First-principles data

Pb2ZnS2Te [I4mm] | LDA | density of states within about 0.2 eV of the Fermi energy 0.200 states/eV per atom
SrBi3 intermetallic [Pm-3m] | PW91 (remark: doubtful) | density of states within about 0.2 eV of the Fermi energy 0.493 states/eV per atom | mean carrier speed at the Fermi energy 9.037 10⁵ m/s
C54 TiSi2, ε_biax = +2.25% in the (001) plane | MS2 | density of states within about 0.2 eV of the Fermi energy 0.354 states/eV per atom
MoRu intermetallic [P-6m2] | r2SCAN | density of states within about 0.2 eV of the Fermi energy 0.843 states/eV per atom | mean carrier speed at the Fermi energy 5.294 10⁵ m/s
AgCu5Pb2 intermetallic [Amm2], with the lattice vectors of AgCu5Sn2 | LAK | density of states within about 0.2 eV of the Fermi energy 0.266 states/eV per atom
MgAl3 intermetallic [Cmmm], ε_biax = +1.5% in the (001) plane | PBE+D4 | density of states within about 0.2 eV of the Fermi energy 0.374 states/eV per atom | average in-plane normal stress (+ tensile, − compressive) 1.482 GPa
tantalum platinum telluride (TaPt2Te6) [C2/m], P = 4.5 GPa | LDA | density of states within about 0.2 eV of the Fermi energy 0.500 states/eV per atom
InAuPdSn intermetallic [P3m1], with the lattice vectors of InAuNiSn | PBEsol | density of states within about 0.2 eV of the Fermi energy 0.409 states/eV per atom | mean carrier speed at the Fermi energy 9.454 10⁵ m/s | free-carrier plasma energy averaged over all directions 7.684 eV | Drude plasma frequency for light polarized in the basal plane 8.533 eV | Drude plasma frequency for light polarized along c 5.613 eV | product of resistivity and electron mean free path, averaged over directions 9.241 10⁻¹⁶ Ω m²
ordered PbSi0.5Ge1.5 [P3m1] | LDA | density of states within about 0.2 eV of the Fermi energy 0.147 states/eV per atom
rock-salt HfN [Fm-3m] | RPBE | density of states within about 0.2 eV of the Fermi energy 0.313 states/eV per atom | mean carrier speed at the Fermi energy 10.65 10⁵ m/s | G_VRH 149.6 GPa | polycrystalline Young's modulus (Hill) 375.9 GPa | single-crystal elastic constant C11 551.1 GPa | single-crystal elastic constant C12 110.7 GPa; vs experiment: shear modulus = 202 GPa (cubic), Young's modulus = 530 GPa (fcc), C11 = 679 GPa (rock salt), C12 = 119 GPa (rock salt)
tantalum tungsten nitride (TaWN2) [Pmm2] | AM05 | density of states within about 0.2 eV of the Fermi energy 0.400 states/eV per atom | mean carrier speed at the Fermi energy 4.974 10⁵ m/s
VW2CN2 [Cm] | PBE | density of states within about 0.2 eV of the Fermi energy 0.341 states/eV per atom
body-centered cubic Ir | LDA | density of states within about 0.2 eV of the Fermi energy 2.415 states/eV per atom | maximum local spin moment 0.000 Bohr magnetons | ΔE vs. FCC 680.8 meV/atom
palladium fluoride (PdF2) [I41/amd], with the lattice vectors of PdO2 | PBE (remark: doubtful) | density of states within about 0.2 eV of the Fermi energy 0.676 states/eV per atom
Ti2Ag intermetallic [I4/mmm] | PBE | density of states within about 0.2 eV of the Fermi energy 0.759 states/eV per atom | mean carrier speed at the Fermi energy 3.138 10⁵ m/s
Li3Ga [Fm-3m], +0.5% uniaxial strain along [111] | rev-vdW-DF2 | density of states within about 0.2 eV of the Fermi energy 0.402 states/eV per atom | mean carrier speed at the Fermi energy 8.038 10⁵ m/s
platinum cobalt silicide (PtCoSi) [F-43m] | PBEsol | density of states within about 0.2 eV of the Fermi energy 1.181 states/eV per atom | mean carrier speed at the Fermi energy 2.647 10⁵ m/s
NbTiSiGe [Pmmm], at 5 GPa | WC | density of states within about 0.2 eV of the Fermi energy 0.595 states/eV per atom | mean carrier speed at the Fermi energy 4.648 10⁵ m/s
hafnium tantalum carbide (HfTa4C5) [Immm], +1% [001] uniaxial strain | r2SCAN | density of states within about 0.2 eV of the Fermi energy 0.256 states/eV per atom | strain-induced change in total energy 1.805 meV/atom | tension-positive uniaxial stress 5.054 GPa
Zr2TiC3 [P-3m1] | PBE | density of states within about 0.2 eV of the Fermi energy 0.153 states/eV per atom | free-carrier plasma energy averaged over all directions 3.312 eV | Drude plasma frequency for light polarized in the basal plane 3.265 eV | Drude plasma frequency for light polarized along c 3.403 eV | product of resistivity and electron mean free path, averaged over directions 27.66 10⁻¹⁶ Ω m² | resistivity–mean free path product in the basal plane 29.04 10⁻¹⁶ Ω m²
EuCd2As2 [P-3m1] | PBEsol (remark: doubtful) | density of states within about 0.2 eV of the Fermi energy 0.279 states/eV per atom | near-EF spin polarization 85.69 %
GeSi2C2Sn [Cm], +1.5% biaxial strain in the (100) plane | rSCAN | density of states within about 0.2 eV of the Fermi energy 0.042 states/eV per atom | strain-induced change in total energy 6.233 meV/atom | average in-plane normal stress (+ tensile, − compressive) 4.307 GPa
Ir3Al intermetallic [Pm-3m] | MS2 | density of states within about 0.2 eV of the Fermi energy 1.019 states/eV per atom | mean carrier speed at the Fermi energy 3.376 10⁵ m/s
tantalum niobium molybdenum silicide (TaNbMoSi6) [P2] | PBEsol | density of states within about 0.2 eV of the Fermi energy 0.324 states/eV per atom